Calculated properties

Sn2CdMgO6 (Cm), uniaxial ε_[100] = -3%, ε⊥ = 0; DFT (PBE); mean distance to the nearest neighbour 2.041 Å; shortest distance from O to its first shell of neighbours 1.972 Å; longest distance from O to its first shell of neighbours 2.244 Å
CuNa2F4 (P2_1/c); DFT (PBE); theoretical band gap 1.02 eV
21R-SiC (R3m), (10-10) in-plane biaxial strain of +0.8%; GFN1-xTB (tight binding); hole mass (harmonic mean over directions) 0.928 m_e [experimental value: unstrained SiC (alpha, wurtzite, P63mc): hole mass = 1 m_e (300 K)]
ordered Sn0.5Si0.5O2 (P2), +1.5% axial strain in the [100] direction; rigid-ion Morse (force field); energy relative to the unstrained cell 0.613 meV/atom; uniaxial stress, positive in tension 0.906 GPa
Ge2SiN4 (I-42d); HSE06 hybrid DFT; theoretical band gap 3.87 eV
Cu8NiSb3 (I-4m2), -1% axial strain in the [001] direction; DFT (PBEsol); mean transverse strain 0.384 %
Zn2CdMgO4 (P3m1), (0001) in-plane biaxial strain of +1.5%, no out-of-plane cell relaxation; MACE-MPA-0 (machine-learned potential); energy relative to the unstrained cell 4.286 meV/atom; mean in-plane stress, positive in tension 3.302 GPa
YScTa2O8 (P2), +2% uniaxial strain along [010], other dimensions held; rVV10 (remark: doubtful: it includes the strain energy of another functional's geometry); energy relative to the unstrained cell -6.060 meV/atom
β-Sn3N4, (11-20) in-plane biaxial strain of +2%, no out-of-plane cell relaxation; DFT (PBE); energy relative to the unstrained cell 10.29 meV/atom; mean in-plane stress, positive in tension 4.807 GPa
HgK2As (P6_3/mmc), (10-10) in-plane biaxial strain of +1%; DFT (PBEsol); lattice constant c 10.62 Å; density 4.761 g/cm³; mean distance to the nearest neighbour 3.194 Å; shortest distance from K to its first shell of neighbours 3.436 Å; longest distance from K to its first shell of neighbours 3.565 Å; strain normal to the (10-10) plane -0.956 %
Al5CuNbTi (P4/mmm); r2SCAN meta-GGA; formation energy -0.30 eV/atom
V3TiLi4O10 (P-4m2); PBE+U; volume 11.4 Å³/atom
fcc Pd; PW91; theoretical band gap 0.00 eV [experimental value: band gap = 0 eV (a metal, no gap)]
ordered Ta0.5Nb0.5W (Pm); DFT (PBEsol); volume 16.5 Å³/atom
GeSiN2O (Cc), (001) in-plane biaxial strain of +3%; GLLB-SC; electron effective mass 0.41 m_e
hexagonal Na3P; DFT (PBEsol); density 1.800 g/cm³; mean distance to the nearest neighbour 2.868 Å; lattice constant a 4.927 Å; lattice constant c 8.771 Å; mean distance from the P site to its 11 nearest neighbours 3.054 Å [experimental value: density = 1.74 g/cm³, a = 4.98, c = 8.8 Å (Na3As type)]
Hg3Cd2ZnS3Te3 (Cm), (001) in-plane biaxial strain of +1%, no out-of-plane cell relaxation; PBE0; theoretical band gap 0.81 eV
GaInSc2Y4N8 (Cm), (001) in-plane biaxial strain of -3.6%; r2SCAN meta-GGA; hole mass (harmonic mean over directions) 0.673 m_e
ordered Mg0.25Zn0.75S (P3m1), (0001) in-plane biaxial strain of -0.75%; DFT (PBEsol); energy relative to the unstrained cell 1.000 meV/atom; mean in-plane stress, positive in tension -1.071 GPa
zinc-blende BP (F-43m); r2SCAN meta-GGA; mean electronic relative permittivity 8.741; long-wavelength refractive index (mean over directions) 2.957; birefringence (extraordinary less ordinary index) 0.000 [experimental value: electronic permittivity = 8.6 (zincblende), refractive index = 3.251 (at 500 nm, 298 K)]
BiIn3 (Fm-3m); DFT (PBE) (remark: doubtful); mean Fermi velocity 9.765 10⁵ m/s
YLaO3 (P3m1); MACE-MPA-0 (machine-learned potential); volume 15.2 Å³/atom
HfTe2 (P-3m1), +2.4% uniaxial strain along [0001]; PBE+D3(BJ); lattice constant a 3.871 Å; lattice constant c 6.717 Å; density 8.261 g/cm³; mean distance to the nearest neighbour 2.873 Å; shortest distance from Hf to its first shell of neighbours 2.873 Å; longest distance from Hf to its first shell of neighbours 2.873 Å [experimental value: unstrained HfTe2 (hexagonal, P-3m1): a = 3.95, c = 6.66 Å]
Sn2Al2FeMn (P-4m2), (001) in-plane biaxial strain of -3.6%; r²SCAN+rVV10; density of states within about 0.2 eV of the Fermi level 0.530 states/eV per atom; spin polarisation near the Fermi level -43.44 %; largest spin moment on one atom 2.882 μB
GaAg (R-3m); DFT (PBEsol); density of states within about 0.2 eV of the Fermi level 0.340 states/eV per atom; Drude plasma energy (mean over directions) 9.254 eV; Drude plasma energy (in the basal plane) 9.840 eV; Drude plasma energy (along c) 7.952 eV; resistivity times mean free path, ρλ (mean over directions) 7.277 10⁻¹⁶ Ω m²; resistivity times mean free path, ρλ (in the basal plane) 6.370 10⁻¹⁶ Ω m²
Heusler MnNi2Sn (Fm-3m); MACE-MPA-0 (machine-learned potential); bulk modulus 146 GPa
Cd4SSe2Te (P3m1), (0001) in-plane biaxial strain of +1%; DFT (PBE) (remark: doubtful: the gap is so narrow that the bands may be crossed or inverted); theoretical smallest direct gap 0.101 eV
2H-Ge, -1.5% axial strain in the [11-20] direction; r2SCAN meta-GGA; energy relative to the unstrained cell 2.373 meV/atom; uniaxial stress, positive in tension -2.209 GPa
PbAs2S4 (Pnma), -2.25% axial strain in the [001] direction; DFT (PBE); hole mass (harmonic mean over directions) 0.837 m_e; energy relative to the unstrained cell 1.311 meV/atom; uniaxial stress, positive in tension -0.777 GPa
stannite-type CoCu2SiS4; DFT (PBEsol); magnetic moment 0.00 μB/atom
ordered Hf0.5Ti0.5Si (Cmmm); DFT-LDA; formation energy -0.56 eV/atom
Co3Si (P6_3/mmc), FM; DFT (PBEsol); density of states within about 0.2 eV of the Fermi level 1.421 states/eV per atom; spin polarisation near the Fermi level -60.16 %; largest spin moment on one atom 1.017 μB